r2SCAN+rVV10 run on cubic EuNaFr2I6 [Fm-3m, No. 225] finished: mean Bader basin volume (Fr) = 49.3 Å³, mean Bader basin volume (Na) = 9.2 Å³, mean Bader basin volume (Eu) = 19.2 Å³, mean Bader basin volume (I) = 54.8 Å³
DFT (r2SCAN) run on monoclinic CuAgSe3 [C2/c, No. 15] finished: resistivity times mean free path along worst axis = 52.4 ×10⁻¹⁶ Ω m²
r2SCAN+rVV10 run on Tl2ScInI6 [R3] finished: volume = 42.0 Å³ per atom
r2SCAN+rVV10 run on orthorhombic C3HO6Tb [Pnma, No. 62] finished: electrons per atom (filled shells, O 2p) = 4.7, band centre from the valence band top (filled shells, O 2p) = -3.45 eV
r2SCAN+rVV10 run on BaBi2Sb [P4/mmm] finished: mean Bader charge (Ba) = 1.18 e, mean Bader charge (Bi) = -0.30 e, mean Bader charge (Sb) = -0.59 e
DFT (r2SCAN) run on orthorhombic dierbium trisulfide [Pnma, No. 62] finished: elastic constant (C11) = 166 GPa, elastic constant (C12) = 52.0 GPa, elastic constant (C13) = 68.9 GPa, elastic constant (C22) = 175 GPa, elastic constant (C23) = 53.3 GPa, elastic constant (C33) = 116 GPa
DFT (r2SCAN) run on orthorhombic AuNa2RbO2 [Pnnm, No. 58] finished: field gradient Vzz (Rb) = 8.02 ×10²¹ V/m², field gradient's asymmetry (Rb) = 0.28, quadrupole coupling size (Rb) = 25.9 MHz, highest NQR line (Rb) = 13.1 MHz, field gradient Vzz (Na) = 2.77 ×10²¹ V/m², field gradient's asymmetry (Na) = 0.19
DFT (r2SCAN) run on monoclinic AuSc3Ge3 [C2/m, No. 12] finished: states at the Fermi level = 0.45 per eV per atom